DFT results

compound	symmetry	case	method	result
Li1 Na1 Ra1 Se4 Sn1	I-4	+3.6% [001] uniaxial strain, lateral dimensions fixed	r2SCAN meta-GGA	strain energy 4.328 meV per atom; uniaxial tensile stress (negative in compression) 1.242 GPa
Cu1 Pd5 Ti2	I4/mmm	(001) in-plane biaxial strain of -3.6%, no out-of-plane cell relaxation	EAM (force field)	strain energy 40.40 meV per atom; average in-plane stress (σ_xx + σ_yy)/2 (tensile > 0) -13.36 GPa
Ge1 O4 Zr1	I41/a	-0.75% (001) biaxial strain	PET-MAD-S 1.6 (machine-learned potential)	strain energy 1.763 meV per atom; average in-plane stress (σ_xx + σ_yy)/2 (tensile > 0) -3.630 GPa
O4 Sc1 Y1	Cm	+1% (010) biaxial strain	DFT (PBEsol)	strain energy 1.564 meV per atom; average in-plane stress (σ_xx + σ_yy)/2 (tensile > 0) 2.198 GPa
Zn3S2Se	R3m	+3% biaxial strain in the (0001) plane	SevenNet-l3i5+D3(BJ) (machine-learned potential)	strain energy 14.74 meV per atom; average in-plane stress (σ_xx + σ_yy)/2 (tensile > 0) 3.673 GPa
Sc2SeTe2	R-3m	+1.5% shear strain between [1-100] and [11-20]	rVV10	strain energy 0.589 meV per atom; shearing stress 0.443 GPa
Mg1 O2	Pa-3	-1.5% (001) biaxial strain	optB88-vdW	strain energy 3.206 meV per atom; average in-plane stress (σ_xx + σ_yy)/2 (tensile > 0) -4.293 GPa
Al1 Cu2 Ni2	I4/mmm	(001) in-plane biaxial strain of +2%, no out-of-plane cell relaxation	PET-OMat-S (machine-learned potential)	strain energy 8.907 meV per atom; average in-plane stress (σ_xx + σ_yy)/2 (tensile > 0) 5.840 GPa
C1 Mg1 Sc1 Sn1 Ti1	Pmmm	+2.25% strain applied along the [010] axis	MACE-MPA-0 (machine-learned potential)	strain energy 3.183 meV per atom; uniaxial tensile stress (negative in compression) 2.571 GPa
As1 Cl4 Sb3 Te4	Cm	-1% (001) biaxial strain	rVV10	strain energy 0.788 meV per atom; average in-plane stress (σ_xx + σ_yy)/2 (tensile > 0) -0.403 GPa
Cd2 Hg1 S4 Zn1	R3m	+1% strain applied along the [1-100] axis	PET-OMat-S (machine-learned potential)	strain energy 0.399 meV per atom; uniaxial tensile stress (negative in compression) 0.517 GPa
O4 Pb2 Sn1	P1	+1.5% (001) biaxial strain	r2SCAN+rVV10	strain energy 2.672 meV per atom; average in-plane stress (σ_xx + σ_yy)/2 (tensile > 0) 1.627 GPa